DFT results

TaCuAl in P-62m, on the lattice of TaIrAl
functional: DFT-HSE06
average DOS within approximately ±0.2 eV of the Fermi level: 0.560 states/eV per atom

AuLaGe in No. 187
functional: HISS+SOC
average DOS within approximately ±0.2 eV of the Fermi level: 0.437 states/eV per atom
⟨v_F⟩: 3.760 10⁵ m/s

Zr₂As in No. 139, at a pressure of 8 GPa
functional: DFT (LDA)
average DOS within approximately ±0.2 eV of the Fermi level: 0.542 states/eV per atom

CdLiRbF₆ in No. 149
functional: r²SCAN+SOC
remark: doubtful: a missing or small moment may come from starting with too little spin, or none
average DOS within approximately ±0.2 eV of the Fermi level: 1.090 states/eV per atom

TiNbGe in P-62m
functional: DFT-HSE06
average DOS within approximately ±0.2 eV of the Fermi level: 0.413 states/eV per atom

Lu3TlC in Pm-3m, on the lattice of La3TlC
functional: DFT-PBEsol
average DOS within approximately ±0.2 eV of the Fermi level: 0.163 states/eV per atom

lanthanum dibromide in No. 160, biaxially strained by +2.4% in the (0001) plane, cell otherwise fixed
functional: DFT (LDA)
remark: doubtful: the average over energy may be far from the value at the Fermi level itself, and can even change the other way
average DOS within approximately ±0.2 eV of the Fermi level: 1.546 states/eV per atom

YPdP in P63/mmc, +2% biaxial strain in the (0001) plane
functional: OFR2
remark: doubtful: the average over energy may be far from the value at the Fermi level itself, and can even change the other way
average DOS within approximately ±0.2 eV of the Fermi level: 0.325 states/eV per atom

PtLaSiN in No. 129
functional: DFT-HSE06
average DOS within approximately ±0.2 eV of the Fermi level: 0.284 states/eV per atom
shear modulus (VRH average): 78.11 GPa
Young's modulus E in the Hill approximation: 201.2 GPa
single-crystal elastic constant C11: 216.8 GPa
single-crystal elastic constant C12: 112.1 GPa
single-crystal elastic constant C13: 113.5 GPa

GaSc₂YC in No. 123
functional: DFT-HSE06
average DOS within approximately ±0.2 eV of the Fermi level: 0.092 states/eV per atom

ZnRb₂F₆ in No. 225, same cell size and shape as Rb₂HgF₆
functional: DFT-HSE06
remark: doubtful: a missing or small moment may come from starting with too little spin, or none
average DOS within approximately ±0.2 eV of the Fermi level: 1.056 states/eV per atom

Al₃Co in No. 194
functional: DFT-PBEsol
average DOS within approximately ±0.2 eV of the Fermi level: 0.203 states/eV per atom
shear modulus (VRH average): 69.41 GPa
Young's modulus E in the Hill approximation: 178.0 GPa
single-crystal elastic constant C11: 240.2 GPa
single-crystal elastic constant C12: 138.6 GPa
single-crystal elastic constant C13: 42.38 GPa

D022 Pd₃Ta
functional: SCAN
average DOS within approximately ±0.2 eV of the Fermi level: 0.326 states/eV per atom
⟨v_F⟩: 5.691 10⁵ m/s

SnZr₂ in No. 139
functional: DFT-r2SCAN
average DOS within approximately ±0.2 eV of the Fermi level: 0.534 states/eV per atom
⟨v_F⟩: 2.972 10⁵ m/s
directionally averaged bare plasma frequency: 2.514 eV
in-plane Drude plasma frequency: 2.167 eV
ω_p ∥ c: 3.094 eV
ρ_0λ averaged over transport directions: 32.29 10⁻¹⁶ Ω m²

Ga₂Rh₃Nb in No. 123
functional: WC
average DOS within approximately ±0.2 eV of the Fermi level: 0.345 states/eV per atom

FeW in No. 65
functional: LDA (VWN)
average DOS within approximately ±0.2 eV of the Fermi level: 1.159 states/eV per atom

La4Ga2Al in R-3m
functional: r²SCAN+SOC
average DOS within approximately ±0.2 eV of the Fermi level: 1.003 states/eV per atom

TiRh3 in Pm-3m, -3% uniaxial strain along [111]
functional: MS2
average DOS within approximately ±0.2 eV of the Fermi level: 0.762 states/eV per atom
⟨v_F⟩: 4.493 10⁵ m/s

Li2Ga in Cmcm
functional: DFT-r2SCAN
average DOS within approximately ±0.2 eV of the Fermi level: 0.213 states/eV per atom

CuSn2 in C2/m
functional: mBEEF
average DOS within approximately ±0.2 eV of the Fermi level: 0.350 states/eV per atom

CrWTa₄ in No. 123
functional: DFT-r2SCAN
average DOS within approximately ±0.2 eV of the Fermi level: 1.027 states/eV per atom

MoSi in No. 198
functional: DFT-PBEsol
average DOS within approximately ±0.2 eV of the Fermi level: 0.671 states/eV per atom

PtNb₂Ta₂ in No. 8, uniaxial strain ε = +2.4% along [010]
functional: BEEF-vdW
average DOS within approximately ±0.2 eV of the Fermi level: 0.840 states/eV per atom
elastic strain energy: 4.527 meV/atom
uniaxial stress (tension positive): 3.460 GPa

HfTiSe2Te2 in P2/m, -2% uniaxial strain along [010]
functional: r²SCAN-L
average DOS within approximately ±0.2 eV of the Fermi level: 0.246 states/eV per atom